We ran r²SCAN ΔSCF on a Te–Cu defect pair (Te(As)–Cu(Ga)) in GaAs (charge -1, atom: As with 1 Cu at 2.34 Å and 3 Ga at 2.42 Å, 2.3 Å from the defect) (remark: such values missed their lab check; one k-point can split like atoms by about 0.3 eV) and found that its As 3d core-level binding energy shift from the defect-free crystal is -0.69 eV, its initial-state component of the arsenic 3d XPS chemical shift, referenced to the defect-free host is -0.71 eV and its ΔE_B(As 3d) due to final-state effects (vs. the pristine host) is 0.02 eV.